Simulation summary

1. zinc blende gallium(III) phosphide (F-43m, #216), complex of substitutional O on the P site and substitutional Zn on the Ga site, net spin 1 μB at charge -1 and 0 μB at charge -2: HISS (remark: one charge is never the lowest (negative U); the pair isn't bound at some charges; one vibration describes it poorly; from an extrapolated curve; such barriers missed their lab check, and real ones can be far lower) height of the crossing point above the initial-state minimum in the configuration coordinate diagram, hole capture at q = -2 0.51 eV